Simulation summary

trigonal Ti2MoCN2 (space group #164) | WC (remark: doubtful: it includes the strain energy of another functional's geometry) | heat of formation: -1.37 eV atom⁻¹
CsYHf2O6 (space group P4/mmm) | DFT-PBE | heat of formation: -3.12 eV atom⁻¹
tetragonal Au2Mg (space group #139) | DFT (r2SCAN) | heat of formation: -0.48 eV atom⁻¹
monoclinic NiAgSe2S2 (space group #10) | DFT-PBEsol | heat of formation: -0.16 eV atom⁻¹
rhombohedral SnPbGe2 (space group #160) | DFT-PBE | heat of formation: 0.15 eV atom⁻¹
orthorhombic Lu6Co2In (space group #71) | DFT-PBE | heat of formation: -0.31 eV atom⁻¹
hexagonal K5NaS3 (space group #189) | DFT (r2SCAN) (remark: doubtful: it includes the strain energy of another functional's geometry) | heat of formation: -1.08 eV atom⁻¹
cubic HfSn3Se8 (space group #221) | DFT-PBE (remark: doubtful: it includes the strain energy of another functional's geometry) | heat of formation: -0.31 eV atom⁻¹
monoclinic In3GaAlN5 (space group #8) | SevenNet-l3i5 (machine-learned potential) | heat of formation: -0.31 eV atom⁻¹
cubic KAgSiF6 (space group #216) | PBE+D3(BJ) | heat of formation: -2.64 eV atom⁻¹
β-quartz GeO2 (space group #180) | DFT (LDA) | heat of formation: -1.80 eV atom⁻¹; vs expt.: GeO2 (phase not stated): formation enthalpy = -580 kJ/mol (298 K)
rhombohedral CoNiSi4 (space group #166) | SevenNet-l3i5 (machine-learned potential) | heat of formation: -0.45 eV atom⁻¹
Cd2Hg5Se7 (space group R3m) | PET-MAD-S 1.6 (machine-learned potential) | heat of formation: -0.40 eV atom⁻¹
rhombohedral MgSnN2 (space group #160) | PET-OMAD-S (machine-learned potential) | heat of formation: -0.34 eV atom⁻¹
Sn4Si3C (space group P3m1) | DFT-PBEsol | heat of formation: 0.62 eV atom⁻¹
rhombohedral CoNi2Pd2 (space group #160) | AM05 (remark: doubtful: it includes the strain energy of another functional's geometry) | heat of formation: 0.08 eV atom⁻¹
Ba2HfNbO6 (space group P4/mmm) | MACE-MPA-0 (machine-learned potential) | heat of formation: -3.20 eV atom⁻¹
tetragonal Gd7Fe4InGe12 (space group #83) | PBE+U | heat of formation: -0.58 eV atom⁻¹
Ta2VW3 (space group Cmmm) | rev-vdW-DF2 (remark: doubtful: it includes the strain energy of another functional's geometry) | heat of formation: -0.06 eV atom⁻¹
monoclinic Pb3ZrHf2O9 (space group #8) | DFT-PBE (remark: doubtful: it includes the strain energy of another functional's geometry) | heat of formation: -2.64 eV atom⁻¹
tetragonal MgGaAlSe4 (space group #82) | DFT (LDA) | heat of formation: -0.86 eV atom⁻¹
trigonal TaMoSe2Te2 (space group #156) | DFT-PBE (remark: doubtful: it includes the strain energy of another functional's geometry) | heat of formation: -0.50 eV atom⁻¹
trigonal MnPtS2 (space group #164) | SevenNet-l3i5 (machine-learned potential) (remark: not the ground state) | heat of formation: -0.23 eV atom⁻¹
rhombohedral Ga2SeTe2 (space group #166) | DFT (LDA) | heat of formation: -0.24 eV atom⁻¹